cadmium dichloride (CdCl2) in R-3m, #166, atomically thin sheet, 2-layer stack by r²SCAN+D3(BJ) => cleavage energy 0.2 J/m2
Pd2Ni2AuIn5 in Pm, #6 by PW91 => density of states within about 0.4 eV of the Fermi level 0.418 states/eV per atom
Y3Sc2InN6 in Cm, #8 by GGA-PBE => volume 13 Å³/atom
ScSbSeTe2 in R3m, #160, atomically thin sheet, 2-layer stack by LDA => cleavage energy 0.6 J/m2
rhombohedral diindium trioxide (0001), 9.7-Å-thick slab by r²SCAN => computed smallest direct gap 1.938 eV; vs experiment: bulk In2O3 (cubic, Ia-3): band gap = 2.8 eV
LiSbTe2 (10-10) in P-3m1, #164, 3.7-Å-thick slab by PET-OMAD-S (machine-learned potential) => surface energy 0.4 J/m2
WMo2S3Se3 in Cm, #8, atomically thin sheet, 2-layer stack by PBE+D3(BJ) (remark: doubtful) => electron affinity 3.8 eV
InGaO3 in P63/mmc, #194, cadmium atom occupying a gallium lattice site, sublattice concentration 1/6 by vdW-DF-C09 (remark: doubtful: it includes the strain energy of another functional's geometry) => substitution energy 3.7 eV
Rb2PdAgF6 in I4/mmm, #139, neutral fluorine vacancy, relative to the pure elements, supercell of 30 atoms by PET-MAD-S 1.6 (machine-learned potential) => defect formation energy 3.0 eV
Pt3SSe2Te3 in P3m1, #156, atomically thin sheet, layer count 1 by LDA (remark: doubtful: it includes the strain energy of another functional's geometry) => energy of formation -0.3 eV/atom
titanium disulphide (TiS2), aluminum atom occupying a titanium lattice site in a sheet, dopant: Al, 25% by GGA-PBEsol => work function 6.5 eV
Ga7Te10 in R32, neutral Te vacancy (site 1 of 5), 34-atom cell by GGA-PBE => computed widest gap near the Fermi level 0.583 eV, computed gap between filled and empty levels 0.583 eV
R-diniobium pentoxide (100), 6.5-Å-thick slab by GGA-PBE => computed band gap 2.1 eV; vs experiment: bulk Nb2O5 (phase not stated): band gap = 3.4 eV (approximate)
RuNiGe4 (11-20) in R-3m, #166, 8.1-Å-thick slab by GGA-PBE => density of states within about 0.2 eV of the Fermi level 0.538 states/eV per atom
Ge4S2SeTe in Pm, #6, iodine atom occupying a tellurium lattice site, sublattice concentration 1/4 by r²SCAN+rVV10 => substitution energy 0.5 eV
molybdenum mononitride (MoN) in P3m1, #156, neutral nitrogen self-interstitial, simulation box of 36 atoms by GGA-PBEsol => largest shift of a host atom 0.641 Å